First-principles data

Calculations on heavily germanium-doped AlAs (F-43m, 1.4×10²¹ dopant atoms/cm³ on 6.25% of the arsenic sites) (regular array of uncharged dopant atoms, r2SCAN-optimized cell of the undoped host, site point group -43m) with DFT (r2SCAN) (remark: not checked against measurements) yield a mean nearest-neighbor distance of Ge of 2.445 Å, a displacement of Ge from the lattice site of 0.00 Å and a mean nearest-neighbor distance of the replaced atom in the undoped host of 2.459 Å.